r²SCAN+rVV10 predicts that Tl₃PmSe₃ (P2₁/m) has an average volume per atom of 32.6 Å^3/atom.